Simulation summary

HSE06 gives TiZrSr<sub>2</sub>O<sub>6</sub> (P4/m, #83) (remark: doubtful: it includes the strain energy of another functional's geometry) a formation energy referenced to the P4/mbm phases of SrTiO<sub>3</sub> and SrZrO<sub>3</sub> of 23.59 meV atom⁻¹.